First-principles data

| formula | system | theory | remark | EFS relative to neutral DB + NH₃(g) [eV] |
|---|---|---|---|---|
| •Ge≡Ge3 defect near the SiO₂/Ge(001) interface | 0.7 Å into the Ge from interface 1, total charge 0, reaction: Ge• + NH3 → Ge-NH2 + H | DFT (r2SCAN) | one path at one site in one model; the released atom ends up bonded, not free; the bonds that change differ from those named; the end differs between HSE06 and r2SCAN; not checked against measurements | 0.72 |